First-principles data

Calculations on trigonal CrNaS2 [P-3m1, No. 164] with DFT (LDA) yield an E_f of -1.07 eV/atom.
Calculations on Ga4B2As5Sb [P3m1] with rSCAN (remark: doubtful: it includes the strain energy of another functional's geometry) yield an E_f of -0.07 eV/atom.
With vdW-DF-C09, we obtain for triclinic CdAg2GeSe2Te2 [P1, No. 1] (remark: doubtful: it includes the strain energy of another functional's geometry) an E_f of -0.03 eV/atom.
Calculations on tetragonal Ag8Si [I4/mmm, No. 139] with DFT-PBEsol yield an E_f of 0.05 eV/atom.